Ti_3 on clean rutile TiO₂(110), most stable three-dimensional or standing geometry
functional: r²SCAN+rVV10
remark: depends on the slab's thickness
shortest Ti-Ti bond length in the cluster: 2.62 Å
minimum distance to surface O atoms: 1.83 Å
cluster net charge from Bader analysis: 2.82 e
total Hirshfeld spin moment of the cluster: 2.3 Bohr magnetons
metal–support adhesion energy of the whole cluster, with the free cluster held in its adsorbed shape (positive if bound): 9.95 eV